Computed values

(1 0 1) tetragonal AgLaF4 surface (space group P4/mmm), 9.9 Å film by PBEsol => computed VBM–CBM gap 2.68 eV
tetragonal vanadium(III) oxyfluoride (space group P41212), neutral Li interstitial, 24-atom cell by PBEsol+U => total spin moment m_s of the cell 17 μ_B, largest atomic spin magnetic moment 2.124 μ_B
(0 1 0) orthorhombic Sn2PbTe3 surface (space group Immm), 9.5 Å film by PET-OMat-S (machine-learned potential) => surface energy 0.17 J m-2
tetragonal Sn2IrRhCa (space group P4/nmm) by MACE-MPA-0 (machine-learned potential) => isotropic shear modulus μ (Hill approximation) 16.31 GPa, modulus of elasticity (Hill average) 46.05 GPa, c11 102.8 GPa, c12 62.32 GPa, c13 91.97 GPa, c33 141.6 GPa
rhombohedral Sc8As3Te3Se (space group R-3m), neutral interstitial Te, 30-atom cell by r²SCAN+SOC => density of states within about 0.4 eV of the Fermi energy 0.486 states/eV per atom
Ti5MoZn4 (space group P4/mmm), neutral Zn-on-Ti antisite (site 2 of 3), 40-atom cell by HSEsol => density of states within about 0.4 eV of the Fermi energy 0.556 states/eV per atom
AgAuHf, (110) surface slab, about 8 Å thick, with Hg for the outermost Ag by r2SCAN => density of states within about 0.2 eV of the Fermi energy 0.636 states/eV per atom
(11-20) hexagonal GaZn2Rh surface (space group P63/mmc), 10.4 Å film by PBEsol => electron work function 4.62 eV
CuAlTe2 (space group I-42d), Ni substituting for Cu, 1 in 8 by r2SCAN (remark: doubtful: the run may have ended in a false, metastable or unconverged electronic or spin state) => energy of substitution 0.75 eV
hexagonal Zn3Ni2Sr (space group P6/mmm) by PET-OMat-S (machine-learned potential) => V/N 16.9 A^3/atom
tetragonal Sn2HgCdNa4Se8 (space group P-42m) by HSE06 => volumetric mass density 5.119 g/cc, ⟨d_NN⟩ 2.738 Å, lattice parameter a 7.742 Å, unit-cell edge length c 6.896 Å, average bond length from Hg to its 4 closest atoms 2.725 Å, average bond length from Cd to its 4 closest atoms 2.709 Å
tetragonal CrHf2Si2 (space group P4/mbm), Ti substituting for Cr, 1 in 6 by N12 => energy of substitution -0.67 eV
triclinic Rh3PtRu8 (space group P1), close pair by TM => density of states within about 0.4 eV of the Fermi energy 1.008 states/eV per atom
Ti2CuAl3 (space group P63/mmc) by HSE06 => total magnetic moment per atom 0.31 μB per atom
cubic MnMg6O8 (space group Fm-3m) by TASK => largest atomic spin magnetic moment 3.066 μ_B
(10-10) hexagonal InNi2Mg surface (space group P63/mmc), 11.1 Å film by HSEsol => density of states within about 0.2 eV of the Fermi energy 0.479 states/eV per atom
tin monoselenide, (110) surface slab, about 8 Å thick, with Te for the outermost Se by PBEsol (remark: doubtful) => electron work function 3.99 eV
rhombohedral CuGeAsS (space group R3m) by LDA => density of states within about 0.2 eV of the Fermi energy 0.071 states/eV per atom
orthorhombic Zn4Hg3CdTe8 (space group Pmm2), neutral Zn vacancy defect (site 1 of 3), 32-atom cell, from the pure elements by LDA (remark: doubtful: it includes the strain energy of another functional's geometry) => formation enthalpy 1.83 eV
CoPd2 (space group C2/m), (100) surface, 4.8 Å film by r2SCAN => electron work function 4.77 eV
rhombohedral CuLaO3 (space group R-3c), W substituting for La, 1 in 8 by r2SCAN (remark: doubtful) => energy of substitution 3.24 eV
(11-20) trigonal Y2SSeH2 surface (space group P-3m1), 3.8 Å film by PET-OMAD-S (machine-learned potential) => surface energy 0.92 J m-2
orthorhombic In5PAs4 (space group Imm2) by SevenNet-0 (machine-learned potential) => lowest zone-center optical phonon frequency (negative if imaginary) 44.31 cm-1
Al8Rh2Fe, (001) surface slab, about 11 Å thick (on the ordered crystal's own axes), with In for the outermost Al by HSE06 => density of states within about 0.2 eV of the Fermi energy 0.190 states/eV per atom